Simulation summary

r²SCAN predicts that the (100) surface plane of CaPdBi intermetallic in Pnma, orthorhombic has a work function φ of 2.66 eV. r²SCAN gives the (113) surface plane of Mg7In5 intermetallic in P4/mmm, tetragonal a work function φ of 3.80 eV. r²SCAN+rVV10 gives the (001) surface plane of La2SnTe (lanthanum tin telluride) in C2/c, monoclinic a work function φ of 3.63 eV. r²SCAN predicts that the (221) surface plane of BaSrMo2O6 (barium strontium molybdenum oxide) in Fm-3m, cubic has a work function φ of 3.47 eV. r²SCAN gives the (130) surface plane of ZnTi6N4 (zinc titanium nitride) in Cmcm, orthorhombic a work function φ of 3.50 eV. r²SCAN predicts that the (01-15) surface of V3Ru4Si in R-3m has a work function φ of 4.14 eV. r²SCAN predicts that CuHfSiAs (102) in P4/nmm, tetragonal has a work function φ of 4.23 eV. r²SCAN gives the (001) surface plane of YZr4N4 (yttrium zirconium nitride) in I4/m, tetragonal a work function φ of 2.44 eV. r²SCAN predicts that the (102) surface of NbAu in P4/nmm has a work function φ of 4.35 eV. GGA-PBEsol gives CsCl-type AlSc (210) a work function φ of 3.70 eV. r²SCAN predicts that the (100) surface plane of AuIn2 intermetallic in Fm-3m, cubic has a work function φ of 4.35 eV. r²SCAN predicts that the (010) surface plane of SrIr2In5 intermetallic in Immm, orthorhombic has a work function φ of 3.73 eV. r²SCAN gives the (210) surface plane of BaIn6 intermetallic in P4/nbm, tetragonal a work function φ of 3.43 eV. r²SCAN predicts that the (101) surface plane of MoNi4As2 (molybdenum nickel arsenide) in P4_2/mnm, tetragonal (no spin) has a work function φ of 4.66 eV. r²SCAN predicts that the (010) surface plane of Fe5Ga3Ge2 (iron gallium germanide) in Cmcm, orthorhombic has a work function φ of 4.69 eV. r²SCAN predicts that the (103) surface plane of SrNiPdBi2 intermetallic in P2_1/m, monoclinic (no spin) has a work function φ of 3.75 eV. r²SCAN predicts that the (010) surface plane of CoAlGe (cobalt aluminum germanide) in Pnma, orthorhombic has a work function φ of 4.79 eV. r²SCAN predicts that the (310) surface of A15 Mo3Ge in Pm-3n has a work function φ of 4.35 eV. r²SCAN predicts that the (21-31) surface of FeCo3Ni3 in P63/m has a work function φ of 4.76 eV. r²SCAN predicts that the (101) surface plane of dicobalt boride (Co2B) in I4/mcm, tetragonal has a work function φ of 4.41 eV. r²SCAN gives the (10-11) surface plane of YNi3ZnB (yttrium nickel zinc boride) in P6/mmm, hexagonal (no spin) a work function φ of 3.77 eV. r²SCAN gives the (100) surface plane of Hf2Co7 intermetallic in Fmmm, orthorhombic a work function φ of 4.16 eV. r²SCAN predicts that the (111) surface plane of MnCo2Ga4 intermetallic in P4/mmm, tetragonal has a work function φ of 4.32 eV. r²SCAN gives the (101) surface of Ti4VGe3 in I4/mcm a work function φ of 3.94 eV.